Neutral V_Cu (site 3 of 4) in hexagonal Cu₃P (supercell of 24 atoms, under phosphorus-rich conditions) was studied in PET-OMat-S (machine-learned potential), where its E_f equals -0.1 eV.